Simulation summary

LDA predicts that AgF4Mg (space group P2_1/c) has a lowest optical phonon at the zone centre (negative if imaginary) of 50.83 cm⁻¹.